According to r2SCAN+D3(BJ), a P-on-S substitution in demicheleite-(Cl) (BiSCl) (12.5% P-doped) has a net spin moment of the cell of 0.999 μB and a largest spin moment on one atom of 0.328 μB. At the DFT-LDA level, an Au-on-Zn substitution in ZnCdS₂ (space group R3m, no. 160) (site fraction 1/7) (remark: doubtful: the moment doesn't fit the electron count, so bands are partly filled on this k-mesh) shows a net spin moment of the cell of 0.769 μB and a largest spin moment on one atom of 0.177 μB. According to DFT (PBEsol), a C-on-N substitution in willemite-II Si₃N₄ (6.25% C-doped) has a net spin moment of the cell of 1 μB and a largest spin moment on one atom of 0.218 μB. At the r2SCAN meta-GGA level, a neutral Al-site vacancy in Al₂In₃P₅ (space group Imm2, no. 44) (supercell size: 30 atoms) shows a net spin moment of the cell of 1.096 μB and a largest spin moment on one atom of 0.201 μB. According to PBE0, a Mn-on-Zn substitution (next to 3 Se and 1 Te) in HgZn₂SeTe₂ (space group P3m1, no. 156) (site fraction 1/8) (remark: doubtful) has a net spin moment of the cell of 5 μB and a largest spin moment on one atom of 4.470 μB. According to DFT (PBE), a neutral Cd vacancy in zinc-blende CdTe (space group F-43m) (32-atom cell) (remark: doubtful) has a net spin moment of the cell of 0.174 μB and a largest spin moment on one atom of 0.014 μB. At the r2SCAN meta-GGA level, a neutral Na-on-Lu antisite in LuNaSSe (space group I41md) (32-atom cell) (remark: doubtful: the moment doesn't fit the electron count, so bands are partly filled on this k-mesh) shows a net spin moment of the cell of 1.359 μB and a largest spin moment on one atom of 0.167 μB. At the r2SCAN+rVV10 level, a neutral interstitial Li atom in CdCl2-type NiI₂ (space group R3̄m, no. 166) (supercell size: 24 atoms) (remark: doubtful) shows a net spin moment of the cell of 0.000 μB and a largest spin moment on one atom of 1.348 μB.